Calculated properties

| Crystal | Case | Method | Remark | Reactive adsorption energy from the gas (negative if exothermic) [eV] |
|---|---|---|---|---|
| Sr(C5Me5)2 adsorbed on α-cristobalite SiO2(101) with 4.9 single silanols per nm² | coverage 0.61 per nm², reacted: split into SrC10H15 (on O) and C10H16 (with H from the surface, unbound), 5 Sr-C bonds opened | HSE06-D3//r²SCAN+rVV10 | the same calculation in r2SCAN+rVV10 missed its lab check; other products may be lower | -2.45 |
| OH on mono-F-terminated Si(100)-(2×1), both dimer atoms carrying one F each | coverage 0.85 per nm², reacted: its O on 2 Si, inserted into a surface bond, and in the surface 1 Si-Si bond opened | RPBE-D3//r²SCAN+rVV10 | not checked against measurements; electrons probably enter the slab's conduction band, so it's sensitive to the cell and method; other products may be lower | -2.99 |